Simulation summary

- near-interface V_S, amorphous HfO$_2$ on 1L MoS$_2$, 1.5 Å into the monolayer MoS2 from interface 1, total charge 0, reaction: the S vacancy + H2 → 2 H on its cations: HISS (remark: one path at one site in one model; a lower spin state wasn't relaxed; not checked against measurements) E$_{IS}$ relative to neutral site + H$_2$(g) 0.31 eV, TS energy referenced to the separated reactants, neutral site and gas-phase H$_2$ 0.45 eV, energy of the final state with respect to the neutral site plus free H$_2$ -0.39 eV
- intact Al–O bond near the amorphous ZrO$_2$/amorphous Al$_2$O$_3$ interface, 1.0 Å into the amorphous Al2O3 from interface 1, total charge 0, reaction: Al-O + H2 → Al-H + H-O: DFT-r2SCAN (remark: one path at one site in one model; not checked against measurements) E$_{IS}$ relative to neutral site + H$_2$(g) 1.80 eV, TS energy referenced to the separated reactants, neutral site and gas-phase H$_2$ 2.12 eV, energy of the final state with respect to the neutral site plus free H$_2$ 1.85 eV
- an O vacancy near the interface of amorphous Al2O3 on bixbyite In2O3(001), 0.0 Å into the amorphous Al2O3 from interface 2, total charge 0, reaction: the O vacancy + H2 → 2 H on its cations: RPBE (remark: one path at one site in one model; not checked against measurements) E$_{IS}$ relative to neutral site + H$_2$(g) 1.75 eV, TS energy referenced to the separated reactants, neutral site and gas-phase H$_2$ 2.08 eV, energy of the final state with respect to the neutral site plus free H$_2$ 1.43 eV
- near-interface V_S, amorphous SiO$_2$ on 1L MoS$_2$, 1.5 Å into the monolayer MoS2 from interface 1, total charge 0, reaction: the S vacancy + H2 → 2 H on its cations: HISS (remark: one path at one site in one model; not checked against measurements) E$_{IS}$ relative to neutral site + H$_2$(g) -0.05 eV, energy of the final state with respect to the neutral site plus free H$_2$ -0.35 eV